As<sub>2</sub>Ni<sub>4</sub>SbSr [P4/mmm]
functional: DFT-r2SCAN
mean Bader charge (Sr): 1.44 e
mean Bader charge (Ni): -0.02 e
mean Bader charge (Sb): 0.17 e
mean Bader charge (As): -0.76 e

Ir<sub>6</sub>Si<sub>4</sub>Sr [P-6m2]
functional: DFT-r2SCAN
unscreened plasma energy of free electrons: 3.40 eV
least unscreened plasma energy over polarisations: 3.27 eV
lowest plasmon: 20.43 eV
sunlight absorbed by an opaque piece: 48 %
daylight through a 10 nm film: 22 %
width of hyperbolic range: 0.00 eV

Cu2MgO4 [Cmcm]
functional: DFT-r2SCAN
elastic constant (C44): 106 GPa
elastic constant (C55): 45.1 GPa
elastic constant (C66): 92.7 GPa

Rh4Zn3Ge [I4/mmm]
functional: DFT-r2SCAN
plasma frequency: 5.74 eV
rms Fermi velocity: 7.68 ×10⁵ m/s
resistivity times mean free path: 12.2 ×10⁻¹⁶ Ω m²
lowest plasma frequency: 5.47 eV
highest plasma frequency: 5.87 eV
resistivity times mean free path along best axis: 11.7 ×10⁻¹⁶ Ω m²